First-principles data

According to r2SCAN+rVV10, a three-Ga-backed N dangling-bond trap near SiO₂ on polar-face GaN (0.9 Å into the GaN from interface 2, the N face, (000-1), of GaN against SiO2, total charge 0, reaction: N• + H2 → N-H + H) (remark: one path at one site in one model; a higher saddle may be missing; not checked against measurements) has a transition-state energy relative to the isolated neutral dangling bond and gas-phase H$_2$ of 1.00 eV.